formula; space group; theory; ⟨ε2^inter⟩ (800–2500 nm)
GaTaTiN; P-6m2; r²SCAN; 34
Zn2SrGe2; I4/mmm; r²SCAN; 12
CuCoTi2; P4/mmm; r²SCAN; 32
RuV2; C2/m; r²SCAN; 49
NiMgP; P4/nmm; r²SCAN; 19
GaZn2Pd4Ti; P4/mmm; r²SCAN; 26
AuPt4Sr2As3; P-4m2; r²SCAN; 21
Cu2SrBaAs4; Amm2; r²SCAN; 10
LuPd2Ge; Pnma; r²SCAN; 30
Ru3CoLa4Si4; P-4m2; r²SCAN; 24
BaCa2Au6; Immm; r²SCAN; 18
GaPt4La2As3; P-4m2; r²SCAN; 24